rev-vdW-DF2 gives the loss of one O atom from adsorbed CH₂CHCHCH₂O to the Ru(101̄5) surface, leaving CH₂CHCHCH₂* and O* (remark: not checked against measurements) a reaction energy (each species adsorbed separately) of -1.21 eV.
r2SCAN+rVV10//rev-vdW-DF2 gives scission of surface-bound CH₂NC into surface-bound CH₂ and CN on Mo(110) (remark: not checked against measurements) a reaction energy (each species adsorbed separately) of -1.35 eV.